First-principles data

Within hybrid DFT (HSE06), Cs<sub>2</sub>KTlF<sub>6</sub> in C2/m is found to have a computed band gap of 5.85 eV.